Ba₄AsBrCl₄ (space group Cm, no. 8) by PET-OMat-S (machine-learned potential) -> formation energy from the elements -2.28 eV/atom
Be₂Si₂BiSb₃ (space group C2, no. 5) by TM (remark: doubtful: it includes the strain energy of another functional's geometry) -> formation energy from the elements 0.19 eV/atom
Mn₂AuGe (space group P4/mmm, no. 123) by AM05 -> formation energy from the elements 0.03 eV/atom
SrCrF₆ (space group R3̄, no. 148) by vdW-DF-cx (remark: doubtful: it includes the strain energy of another functional's geometry) -> formation energy from the elements -3.22 eV/atom
CrMnAl (space group I4mm, no. 107) by HSE06 -> formation energy from the elements 0.72 eV/atom
BeTe (space group F-43m) by rSCAN -> formation energy from the elements -0.48 eV/atom
Sr₂Pd₂Au₂Si₃Ge (space group C2, no. 5) by PBEsol -> formation energy from the elements -0.67 eV/atom
Ba₂SrSiO₅ (space group I4/mcm, no. 140) by optB88-vdW (remark: doubtful: it includes the strain energy of another functional's geometry) -> formation energy from the elements -3.18 eV/atom